Simulation summary

formula; system; functional; remark; result
amorphous WO3 with 4.1 OH per nm² (a model of tungsten's native oxide); "tricarbonyl(trimethylenemethane)ruthenium adsorbed on a full inhibitor layer of 3-hexyne (bound by hexyne + H* → C6H11*; 2.7 per nm²), 1.46 nm² cell"; r2SCAN+rVV10; one patch of a glass that a learned potential made; "minimum distance between hydrogen atoms of the molecule and hydrogen atoms of the inhibitors 2.17 Å; height of the precursor Ru atom above the topmost heavy atom of the undisturbed layer 0.6 Å; Q_Bader(adsorbate) -0.01 e"
clean copper (111) surface; "(cyclopentadienyl)tris(dimethylamido)hafnium adsorbed on a full inhibitor layer of butanoic acid (bound by nPrCOOH → C4H7O2* + ½ H2; 6.1 per nm²), less one molecule per cell,, A = 1.48 nm² per cell"; r2SCAN+rVV10; -; "minimum distance between hydrogen atoms of the molecule and hydrogen atoms of the inhibitors 2.22 Å; height of the precursor Hf atom above the topmost heavy atom of the undisturbed layer 3.2 Å; Q_Bader(adsorbate) 0.01 e"
clean rhodium (111) surface; "bis(ethylcyclopentadienyl)ruthenium adsorbed on a full inhibitor layer of butanethiol (bound by BuSH → C4H9S* + ½ H2; 7.0 per nm²), less one molecule per cell,, A = 0.99 nm² per cell"; r2SCAN+rVV10; "r2SCAN+rVV10's magnetism here may be an artefact; the reference layer relaxed to a lower form"; "minimum distance between hydrogen atoms of the molecule and hydrogen atoms of the inhibitors 2.20 Å; height of the precursor Ru atom above the topmost heavy atom of the undisturbed layer 3.1 Å; Q_Bader(adsorbate) 0.02 e"
clean tungsten (110) surface; "tricarbonyl(cycloheptatriene)molybdenum adsorbed on a full inhibitor layer of pyridine (bound by pyridine → C5H4N* + ½ H2; 4.7 per nm²), less one molecule per cell,, A = 1.48 nm² per cell"; r2SCAN+rVV10; -; "minimum distance between hydrogen atoms of the molecule and hydrogen atoms of the inhibitors 2.10 Å; height of the precursor Mo atom above the topmost heavy atom of the undisturbed layer 2.1 Å; Q_Bader(adsorbate) -0.05 e"
a-HfO2 slab with 6.7 surface OH per nm²; "tetrakis(dimethylamido)hafnium adsorbed on a full inhibitor layer of isopropanol (bound by iPrOH + OH* → C3H7O* + H2O; 5.0 per nm²), A = 1.19 nm² per cell"; r2SCAN+rVV10; one patch of a glass that a learned potential made; "minimum distance between hydrogen atoms of the molecule and hydrogen atoms of the inhibitors 2.12 Å; height of the precursor Hf atom above the topmost heavy atom of the undisturbed layer 1.8 Å; Q_Bader(adsorbate) 0.01 e"
clean molybdenum (110) surface; "bis(ethylbenzene)molybdenum adsorbed on a full inhibitor layer of butylphosphonic acid (bound by BuPO3H2 → PC4H10O3* + ½ H2; 5.9 per nm²), less one molecule per cell,, A = 1.54 nm² per cell"; r2SCAN+rVV10; the reference layer relaxed to a lower form; minimum distance between hydrogen atoms of the molecule and hydrogen atoms of the inhibitors 2.30 Å
hydroxylated hexagonal La2O3(0001) (10.0 OH/nm²); "tricarbonyl(trimethylenemethane)ruthenium adsorbed on a full inhibitor layer of butanethiol (bound by BuSH + OH* → C4H9S* + H2O; 5.8 per nm²), less one molecule per cell,, A = 1.20 nm² per cell"; r2SCAN+rVV10; "the slab has a lower form; the surface has many forms, and lower ones may exist"; "minimum distance between hydrogen atoms of the molecule and hydrogen atoms of the inhibitors 2.23 Å; height of the precursor Ru atom above the topmost heavy atom of the undisturbed layer 1.6 Å; Q_Bader(adsorbate) -0.01 e"
bare Ru(0001); "bis(cyclopentadienyl)dimethylhafnium adsorbed on a full inhibitor layer of butanal (bound by butanal → C4H7O* + ½ H2; 3.8 per nm²), 1.57 nm² cell"; r2SCAN+rVV10; -; "minimum distance between hydrogen atoms of the molecule and hydrogen atoms of the inhibitors 2.19 Å; height of the precursor Hf atom above the topmost heavy atom of the undisturbed layer 2.5 Å; Q_Bader(adsorbate) 0.01 e"
native cobalt oxide, modelled as wurtzite CoO(0001) with 5.7 bridging OH/nm²; "tetrakis(dimethylamido)hafnium adsorbed on a full inhibitor layer of 3-hexyne (bound by hexyne + H* → C6H11*; 2.8 per nm²), A = 1.40 nm² per cell"; r2SCAN+rVV10; -; "minimum distance between hydrogen atoms of the molecule and hydrogen atoms of the inhibitors 2.15 Å; height of the precursor Hf atom above the topmost heavy atom of the undisturbed layer 2.8 Å; Q_Bader(adsorbate) 0.01 e"
bare TiN(100) surface; "bis(ethylcyclopentadienyl)ruthenium adsorbed on a full inhibitor layer of butylsilane (bound by SiH3(nBu) → SiC4H11* + ½ H2; 5.6 per nm²), less one molecule per cell,, A = 1.78 nm² per cell"; r2SCAN+rVV10; -; "minimum distance between hydrogen atoms of the molecule and hydrogen atoms of the inhibitors 2.23 Å; height of the precursor Ru atom above the topmost heavy atom of the undisturbed layer 2.5 Å; Q_Bader(adsorbate) 0.00 e"
clean cobalt (0001) surface; "tetrakis(dimethylamido)hafnium adsorbed on a full inhibitor layer of butanal (bound by butanal → C4H7O* + ½ H2; 6.1 per nm²), A = 1.47 nm² per cell"; r2SCAN+rVV10; -; "minimum distance between hydrogen atoms of the molecule and hydrogen atoms of the inhibitors 2.14 Å; height of the precursor Hf atom above the topmost heavy atom of the undisturbed layer 4.2 Å; Q_Bader(adsorbate) 0.01 e"
Si0.5Ge0.5(100):OH,H with OH on Si and H on Ge in each dimer, alternating sides along the row; "tricarbonyl(trimethylenemethane)ruthenium adsorbed on a full inhibitor layer of (dimethylamino)trimethylsilane (bound by SiMe3(NMe2) + H* → SiC3H9* + C2H7N; 3.3 per nm²), A = 1.22 nm² per cell"; r2SCAN+rVV10; one random arrangement of the alloy; "minimum distance between hydrogen atoms of the molecule and hydrogen atoms of the inhibitors 2.33 Å; height of the precursor Ru atom above the topmost heavy atom of the undisturbed layer 3.1 Å"